Calculated properties

DFT (PBEsol) gives the Ta$_{2}$Nb$_{3}$CN$_{4}$ (110) surface (I4/mmm) (4.4 Å film) a work function of 3.41 eV.
DFT (PBE) gives an As dopant on a Se site in a sheet of GeSSe (1 in 12) (remark: doubtful) a work function of 5.81 eV.